First-principles data

F on O's site in amorphous In-Ga oxide (In:Ga = 1:2), mean over 3 sites with 2 Ga around the defect's anion, Fermi level at the conduction band minimum, against ½F2 and ½O2; HSE (remark: a learned potential made the glass; not checked against measurements; some sites trap no further electrons); charged-state formation energy (q = +1) -0.37 eV
AlH2 on the mixed aluminum/scandium-terminated Al3Sc (111) surface; RPBE//rev-vdW-DF2 (remark: the same calculation in rev-vdW-DF2 missed its lab check; some starts fell apart, so it may be short-lived); formation energy from bulk Al and gaseous H2 -0.22 eV
interstitial O in non-crystalline Ga-Zn oxide of metal ratio Ga:Zn = 1:2, at a site where it rests at charge 0 as a peroxide ion, with O bonded to Zn at 1.97 Å, Ga at 2.21 Å, Zn at 2.24 Å, and O bonded to Zn at 1.93 Å, Zn at 2.00 Å, Fermi level at the conduction band minimum, against ½O2; DD-PBE0 (remark: a learned potential made the glass; not checked against measurements, and a related check on crystals missed; one site in one model; includes a lasting rearrangement of the glass); charged-state formation energy (q = -2) -2.32 eV
oxygen vacancy near the Al2O3/Ge(001) interface, 1.4 Å into the amorphous Al2O3 from interface 1, the upper (001) face of Ge against Al2O3, at a site bonded to 1 Al + 1 Ge, Fermi level at the VBM of Ge, against O2 molecules; r²SCAN (remark: one site in one model; includes a wider rearrangement of the stack; not checked against measurements); ΔHf (q = 0) 2.55 eV
CCHCC_ads on ruthenium (10-11); RPBE//rev-vdW-DF2 (remark: the same calculation in rev-vdW-DF2 missed its lab check); formation energy referenced to gas-phase CH4 and H2 5.50 eV
N on O's site in amorphous InGaZnO4 (cooled at 3 K/ps), at an O site originally bonded to Ga at 1.87 Å, Zn at 2.06 Å, In at 2.12 Å, Fermi level at the conduction band minimum, against ½N2 and ½O2; DD-PBE0 (remark: a learned potential made the glass; not checked against measurements, and a related check on crystals missed; one site in one model); charged-state formation energy (q = +1) 5.89 eV; charged-state formation energy (q = -1) 2.93 eV
a-In-Ga-Zn-O (In:Ga:Zn = 10:1:1) containing an O_i defect, where the defect of charge 0 is a peroxide species, first O coordinated to Zn at 2.00 Å and In at 2.14 Å, second to In at 2.17 and 2.41 Å, EF at the bottom of the conduction band, with respect to 1/2 O2; DD-PBE0 (remark: a learned potential made the glass; not checked against measurements, and a related check on crystals missed; a single hole may be bound too weakly; one site in one model; a lower form of another sort isn't counted); charged-state formation energy (q = -1) 0.20 eV
SiFN(CH3)2 adsorbed on Si-terminated NiSi2(111); r2SCAN+rVV10//rev-vdW-DF2 (remark: the same calculation in rev-vdW-DF2 missed its lab check); formation energy with respect to gaseous CH4, NH3, SiH4, HF and H2 -0.47 eV
interstitial Cl in amorphous In-Ga-Zn oxide (In:Ga:Zn = 5:1:3), at a site where it rests at charge -1 as a chloride ion, with Cl bonded to Zn at 2.25 Å, In at 2.64 Å, Zn at 2.66 Å, Fermi level at the conduction band minimum, against ½Cl2; DD-PBE0 (remark: a learned potential made the glass; not checked against measurements; one site in one model); charged-state formation energy (q = -1) -0.12 eV
Ir(CH3NC(CH2)NCH3) adsorbed on Si-terminated IrSi(011) (axes b < a < c); optB88-vdW//rev-vdW-DF2 (remark: the same calculation in rev-vdW-DF2 missed its lab check); formation energy w.r.t. Ir(s) + CH4(g) + NH3(g) + H2(g) 3.72 eV
N-for-O substitution in amorphous In-Zn oxide with 5 In to every 1 Zn, at an O site originally bonded to Zn at 2.04 Å, In at 2.27 Å, In at 2.32 Å, In at 2.43 Å, In at 2.53 Å, Fermi level at the conduction band minimum, against ½N2 and ½O2; HSE06 (relaxed in HSE06) (remark: a learned potential made the glass; not checked against measurements, and a related check on crystals missed; one site in one model); charged-state formation energy (q = +1) 4.75 eV; charged-state formation energy (q = 0) 4.54 eV; charged-state formation energy (q = -1) 4.05 eV
cyclo[CCH(O)CH2CH2CCHCHCH] adsorbed on Rh(111); rev-vdW-DF2 (remark: this method missed its lab check); formation energy referenced to gas-phase H2O, CH4 and H2 7.09 eV
Mo(PF2)2(PF3)_ads on molybdenum (110); optB88-vdW//rev-vdW-DF2 (remark: the same calculation in rev-vdW-DF2 missed its lab check; a ligand is bound by another atom than usual; some starts fell apart, so it may be short-lived); formation energy w.r.t. Mo(s) + HF(g) + PH3(g) + H2(g) -7.74 eV
C2H5* on Si-terminated CoSi2(111); r2SCAN+rVV10//rev-vdW-DF2 (remark: the same calculation in rev-vdW-DF2 missed its lab check); formation energy referenced to gas-phase CH4 and H2 0.73 eV
self-trapped holes (a peroxide at charge +2) in amorphous In-Ga-Zn oxide (In:Ga:Zn = 1:1:2), on atoms within a few Å of an O site at the top of the valence band, originally bonded to Zn at 1.93 Å, In at 2.13 Å, Zn at 2.15 Å, In at 2.45 Å, Fermi level at the conduction band minimum, against the perfect film; HSE (remark: a learned potential made the glass; not checked against measurements, and a related check on crystals missed; one site in one model; includes a lasting rearrangement of the glass); charged-state formation energy (q = +2) 4.04 eV
Ni(CH2CHCH)_ads on nickel (111); optB88-vdW//rev-vdW-DF2 (remark: the same calculation in rev-vdW-DF2 missed its lab check); formation energy w.r.t. Ni(s) + CH4(g) + H2(g) 3.61 eV
SiH3SiH2 adsorbed on Si-terminated TiSi(210) (axes b < c < a); optB88-vdW//rev-vdW-DF2 (remark: the same calculation in rev-vdW-DF2 missed its lab check); formation energy referenced to gas-phase SiH4 and H2 -1.66 eV
Hf(N(CH3)2) adsorbed on Si-terminated HfSi(210) (axes b < c < a); optB88-vdW//rev-vdW-DF2 (remark: the same calculation in rev-vdW-DF2 missed its lab check); formation energy w.r.t. Hf(s) + CH4(g) + NH3(g) + H2(g) 1.35 eV
O2 molecule at an interstitial site in amorphous InGaZnO with an In:Ga:Zn ratio of 2:3:1, EF = E_CBM, with respect to O2(g), site bordering a void, geometry at charge 0: spin-triplet O2, both O atoms without metal bonds; HSE (remark: a learned potential made the glass; not checked against measurements, and a related check on crystals missed; without dispersion; one site in one model; includes a lasting rearrangement of the glass); charged-state formation energy (q = -1) 0.55 eV
a-In-Ga-Zn-O (In:Ga:Zn = 1:3:2) containing an O_i defect, at a site where it rests at charge 0 as a peroxide ion, with O bonded to Ga at 1.87 Å, Zn at 2.07 Å, and O bonded to In at 2.19 Å, In at 2.25 Å, Fermi level at the conduction band minimum, against ½O2; DD-PBE0 (remark: a learned potential made the glass; not checked against measurements, and a related check on crystals missed; a single hole may be bound too weakly; one site in one model); charged-state formation energy (q = -1) -0.14 eV
V_C near SiO2/4H-SiC on the polar (0001) and (000-1) faces, 3.1 Å into the 4H-SiC from interface 2, the C face, (000-1), of 4H-SiC against SiO2, at a site bonded to 4 Si, Fermi level at the VBM of 4H-SiC, against graphite; HSE (remark: one site in one model; not checked against measurements); ΔHf (q = +2) 1.65 eV; ΔHf (q = +1) 2.95 eV; ΔHf (q = -1) 7.04 eV; ΔHf (q = -2) 9.81 eV
SiHI on the Ni/Si-terminated NiSi(010) surface (b < a < c setting); r2SCAN+rVV10//rev-vdW-DF2 (remark: the same calculation in rev-vdW-DF2 missed its lab check); formation energy referenced to gas-phase SiH4, HI and H2 -2.30 eV
adsorbed cyclo[CCHCHCHCH] on the Al-terminated Al3Ti(110) surface; RPBE//rev-vdW-DF2 (remark: the same calculation in rev-vdW-DF2 missed its lab check); formation energy referenced to gas-phase CH4 and H2 7.10 eV
CH2C(CH2)C(CH2)CH2 on the Ru/Si-terminated CsCl-type RuSi(110) surface; r2SCAN+rVV10//rev-vdW-DF2 (remark: the same calculation in rev-vdW-DF2 missed its lab check); formation energy referenced to gas-phase CH4 and H2 6.58 eV
CH2N* on Si-terminated TaSi2(10-12); RPBE//rev-vdW-DF2 (remark: the same calculation in rev-vdW-DF2 missed its lab check; the surface itself rearranges); formation energy referenced to gas-phase CH4, NH3 and H2 1.41 eV
Hf(NH2)(HF)F on the mixed hafnium/nitrogen-terminated HfN (100) surface; optB88-vdW//rev-vdW-DF2 (remark: the same calculation in rev-vdW-DF2 missed its lab check; the program warned about an electronic state; some starts fell apart, so it may be short-lived); formation energy w.r.t. Hf(s) + HF(g) + NH3(g) + H2(g) -4.17 eV
V_O near the interfaces of a HfO2/SiO2 bilayer on Si(110), 2.5 Å into the amorphous SiO2 from interface 1, the upper (110) face of Si against SiO2, at a site bonded to 2 Si, Fermi level at the VBM of Si, against O2 molecules; r²SCAN (remark: one site in one model; not checked against measurements); ΔHf (q = 0) 4.51 eV
V_O near the interfaces of a Hf0.5Zr0.5O2/SiO2 bilayer on Si(001), 1.7 Å into the amorphous SiO2 from interface 3, the second interface of SiO2 with Hf0.5Zr0.5O2, at a site bonded to 2 Si, Fermi level at the VBM of Si, against O2 molecules; r²SCAN (remark: one site in one model; not converged with the cell's size; not checked against measurements); ΔHf (q = +2) 6.50 eV
CHCHCHC adsorbed at the Al-terminated γ-TiAl(110) surface; r2SCAN+rVV10//rev-vdW-DF2 (remark: the same calculation in rev-vdW-DF2 missed its lab check; the slab's lower magnetic state isn't used); formation energy referenced to gas-phase CH4 and H2 4.31 eV
C2H5 adsorbate on the Si termination of hexagonal MoSi2(10-11); optB88-vdW//rev-vdW-DF2 (remark: the same calculation in rev-vdW-DF2 missed its lab check); formation energy referenced to gas-phase CH4 and H2 0.58 eV
interstitial H near the interface of SiO2 on Si0.75Ge0.25(001) strained to Si, 8.3 Å into the Si0.75Ge0.25 from interface 1, bonded to 1 Ge + 1 Si at charge +1, bonded to 1 Si at charge -1, Fermi level at the VBM of Si0.75Ge0.25, against H2 molecules; HISS (remark: one site in one model; not checked against measurements); ΔHf (q = +1) 0.96 eV; ΔHf (q = 0) 1.86 eV; ΔHf (q = -1) 2.38 eV
F-for-O substitution in amorphous In-Zn oxide with 1 In to every 1 Zn, EF at CBM, vs. ½F2 and ½O2, original O-site coordination: 1 Zn (1.95 Å) + 2 In (2.05, 2.11 Å); r²SCAN (remark: a learned potential made the glass; not checked against measurements; one site in one model; in a larger cell the conduction band may take its electrons; the ion has left its site, so it's more like an interstitial near a neutral vacancy); charged-state formation energy (q = -1) 0.75 eV